Calculated properties

Within r2SCAN+rVV10, AgBi4GaSn2 (space group R3m, rhombohedral) is found to have a formation energy of 0.1 eV per atom.
Within r2SCAN+rVV10, TaS3 (space group P-1) is found to have a formation energy of -0.9 eV per atom.
Within r2SCAN+rVV10, Bi2IrSe5 (space group P-1) is found to have a formation energy of -0.4 eV per atom.
In3ScSe6 (space group R3m, rhombohedral) was studied in r2SCAN+rVV10, where its formation energy equals -1.0 eV per atom.